{"formula": "3C-SiC", "sg": "F-43m", "case": "B on C's site next to O on C's site", "xc": "HSE", "binding energy for B_C⁻ + O_C²⁺ -> (B_C–O_C)⁺ (positive = bound) [eV]": 1.07}